| crystal | system | method | remark | result |
|---|---|---|---|---|
| amorphous SiO2 with 4.1 F per nm² | ligand transfer F* + SiCl2(CH3)2 → Cl* + SiFCl(CH3)2, which hands Cl to a top Si atom (originally bonded to 3 O and 1 F), 1.45 nm² cell | ωB97M-V//r²SCAN+rVV10 | not checked against measurements; one patch of a glass that a learned potential made | initial-state adsorption energy E_ads (negative values indicate binding) -0.59 eV; overall reaction energy, separated reactants to separated products 0.09 eV; reaction energy from the separated reactants to the adsorbed products, before desorption -0.21 eV; desorption energy of the gaseous reaction product 0.30 eV |
| amorphous InGaZnO4 (cooled at 270 K/ps) | Zn atom (bonded to 4 O; 3.50 Å from the defect) at interstitial H (charge +1; as a hydroxyl; nearest metals Zn at 2.4 Å, In at 2.6 Å, Ga at 2.6 Å, In at 2.8 Å and In at 2.9 Å) | HSE06 on r²SCAN geometries | such values missed their lab check; a learned potential made the glass | ⁶⁷Zn quadrupolar coupling constant C_Q -22.1 MHz |